{"compound": "Ru(tmm) adsorbed on Al/Ru-terminated RuAl(110)", "system": "tmm: trimethylenemethane", "method": "rev-vdW-DF2", "C-H bond length within the adsorbate [Å]": 1.16}
{"compound": "SiH3CH3 adsorbate on Si-terminated Mo3Si(110) bearing 7.4 Br atoms nm⁻²", "system": "slab cell with a surface area of 1.35 nm²", "method": "rev-vdW-DF2", "C-H bond length within the adsorbate [Å]": 1.10, "C-Si bond length within the adsorbate [Å]": 1.88, "longest Si-H bond length within the adsorbate [Å]": 1.50}
{"compound": "CH4 adsorbed on Si-terminated MnP-type RhSi(011) (axes b < a < c) precovered with 8.8 CH3 per nm²", "system": "slab cell with a surface area of 1.58 nm²", "method": "rev-vdW-DF2", "remark": "the layer rearranges into a lower form than its reference; the search may have missed a lower arrangement of the layer", "C-H bond length within the adsorbate [Å]": 1.10}
{"compound": "Ta(N(CH3)2)5(NH3) adsorbed on N-terminated ε-TaN(10-11)", "method": "rev-vdW-DF2", "remark": "some starts fell apart, so it may be short-lived", "C-H bond length within the adsorbate [Å]": 1.18}
{"compound": "CH4 adsorbed on Al/Sc-terminated Al3Sc(111) precovered with 8.6 CH3 per nm²", "system": "1.16 nm² cell", "method": "rev-vdW-DF2", "C-H bond length within the adsorbate [Å]": 1.10}
{"compound": "C2H6 on Al-terminated D0₂₃-ZrAl3(110)", "method": "rev-vdW-DF2", "C-H bond length within the adsorbate [Å]": 1.10, "C-C bond length within the adsorbate [Å]": 1.53}